With r2SCAN molecular dynamics, we obtain for a primary knock-on oxygen atom in HfO₂ (monoclinic baddeleyite structure, axes a < b < c, β = 99°, bonded to 3 Hf, 192-atom cell at 0 K, kicked along [1 -0.98 0.34], 17° from pointing at a bonded neighbour, on a line that passes 0.6 Å from the Hf atom 2.0 Å ahead, one trajectory after a recoil of 42.8 eV) (remark: the pseudopotentials are a few % off in the closest collision) a recoil atom displacement after 27.67 fs of 3.00 angstrom, a recoil atom displacement after 41.05 fs of 3.99 angstrom, a recoil atom displacement after 62.67 fs of 4.95 angstrom, a recoil atom displacement after 94.01 fs of 5.04 angstrom, a recoil atom displacement after 140.43 fs of 5.45 angstrom and a recoil atom displacement after 208.37 fs of 5.18 angstrom. Calculations on a primary knock-on antimony atom in AlSb (space group F4̄3m, No. 216) (bonded to 4 Al, 144-atom cell at 0 K, kicked along [0.17 -1 0.01], 48° from pointing at a bonded neighbour, on a line that passes 1.8 Å from the Al atom 4.8 Å ahead, one trajectory after a recoil of 14.3 eV) with r2SCAN molecular dynamics yield a recoil atom displacement after 75.89 fs of 2.80 angstrom, a recoil atom displacement after 117.34 fs of 3.69 angstrom, a recoil atom displacement after 170.91 fs of 4.11 angstrom, a recoil atom displacement after 258.56 fs of 4.39 angstrom, a recoil atom displacement after 385.18 fs of 4.37 angstrom and a recoil atom displacement after 574.35 fs of 3.94 angstrom. With r2SCAN molecular dynamics, we obtain for a primary knock-on phosphorus atom in GaP (space group F4̄3m, No. 216) (bonded to 4 Ga, 144-atom cell at 0 K, kicked along [1 0.08 0.09], 55° from pointing at a bonded neighbour, on a line that passes 1.4 Å from the Ga atom 4.3 Å ahead, one trajectory after a recoil of 15.7 eV) a recoil atom displacement after 435.12 fs of 4.12 angstrom and a recoil atom displacement after 654.26 fs of 4.37 angstrom. Calculations on a primary knock-on arsenic atom in AlAs (space group F4̄3m, No. 216) (bonded to 4 Al, 144-atom cell at 0 K, kicked along [-0.2 -1 -0.57], 29° from pointing at a bonded neighbour, on a line that passes 1.2 Å from the Al atom 2.1 Å ahead, one trajectory after a recoil of 29.7 eV) with r2SCAN molecular dynamics yield a recoil atom displacement after 675.39 fs of 6.03 angstrom.